The Sn–Se complex ($\mathrm{Sn_{Si}}$–$\mathrm{Se_{Si}}$) in Si-I (spin-polarized, total moment 1 μB at charge state +1 and 0 μB at charge state 0) was studied in r²SCAN, where its mass-weighted displacement ΔQ between the charge states (+1/0) equals 0.33 amu^½ Å and its largest displacement of an atom between the charge states (+1/0) equals 0.02 Å.

Within DD-r2SCAN, Mg on C's site next to interstitial H in C (Fd-3m) (net spin 1 μB at charge 0 and 0 μB at charge -1) is found to have a mass-weighted displacement ΔQ between the charge states (0/-1) of 0.55 amu^½ Å and a largest displacement of an atom between the charge states (0/-1) of 0.22 Å.